## MnCo₃Ga₂ (Cmmm)
r2SCAN results
volume per atom: 11.8 Å³ per atom

## (001)-oriented La₃Pt₄In₇ surface (C2/m)
r2SCAN results
remark: on (001), O next to La, H to La and Pt
r2SCAN activation energy for dissociation of adsorbed H₂O: 0.12 eV
r2SCAN transition-state energy for H₂O dissociation: -0.837 eV

## K₄SrU₃O₁₂ (Im3̄m), In dopant on a Sr site
the study of a defect in HSE06 (with r²SCAN's lattice and size correction) results
donor level below the CBM (HSE06): 1.54 eV
HSE06 trap depth of the deepest defect level, relative to the nearest band edge: 1.54 eV

## Ag₂Ga₂SeS₃ (C2)
r2SCAN results
hydrogenic donor ionization energy E_D: 25.8 meV
hydrogenic donor radius: 29.4 Å
total (electronic + ionic) dielectric constant ε_0 for screening of a point charge: 9.5